Calculated properties

Compound & Space group & System & Theory & Remark & Result \\
\hline
SiGe & P$\bar{3}$m1, No. 164 & under biaxial strain of +1.5% in the (0001) plane & Tersoff (force field) & - & volume 21.8 Å³ per atom \\
Sc$_2$Fe$_3$Ir & R$\bar{3}$m, No. 166 & - & PBEsol+SOC & - & calculated band gap 0.00 eV \\
MgCdSTe & P3m1 & - & SCAN & - & calculated smallest direct gap 1.054 eV \\
GaAlB$_2$N$_4$ & Amm2, No. 38 & - & r2SCAN & - & energy of formation -0.92 eV per atom \\
TaGa2Al & I4/mmm & - & PBEsol & - & density of states within about 0.2 eV of the Fermi level 0.189 states/eV per atom; mean Fermi velocity 3.409 10⁵ m/s; shear modulus (Hill average) 96.66 GPa; Young's modulus (Hill average) 235.3 GPa; elastic constant C11 256.8 GPa; elastic constant C12 93.78 GPa \\
Bi7SbO12 & P1 & - & PBEsol & - & mean electron mass 0.60 electron masses \\
In$_2$Ga$_2$N$_3$Sb & R3m, No. 160 & - & PET-OMat-S (machine-learned potential) & - & volume 17.7 Å³ per atom \\
Sr4NiPtZn2N2 & I4/mmm & - & r2SCAN & - & calculated band gap 0.00 eV \\
Ga2B2N3Sb & R3m & - & HSEsol & - & calculated band gap 0.00 eV \\
Ba$_2$PtAu & Amm2, No. 38 & - & HSE06 & - & volume 32.0 Å³ per atom \\
Sr3Sc4O9 & R-3m & - & LDA & - & hole mass (harmonic mean over directions) 1.196 m_e \\
MnPdO$_4$ & P$\bar{1}$, No. 2 & - & r2SCAN & - & calculated band gap 1.36 eV \\
Ba4Li3AgSb4 & Imm2 & - & TASK & - & calculated band gap 1.40 eV \\
CaCuF6 & R-3 & -0.8% biaxial strain in the (0001) plane & PBEsol & without LO-TO splitting & top optical phonon 554 cm⁻¹ \\
Ag$_2$TeI$_4$ & I4/m, No. 87 & under biaxial strain of +1.6% in the (100) plane & HSE06 & - & calculated band gap 2.46 eV \\
CuAuGa$_2$S$_4$ & I$\bar{4}$, No. 82 & - & PBEsol & - & hole mass (harmonic mean over directions) 0.243 m_e; shear modulus (Hill average) 26.23 GPa; Young's modulus (Hill average) 71.31 GPa; elastic constant C11 109.5 GPa; elastic constant C12 72.40 GPa \\